Simulation summary

## BaRaCaSO6 (F-43m)
vdW-DF2 results
remark: doubtful
hole mass (harmonic mean over directions): 2.218 m_e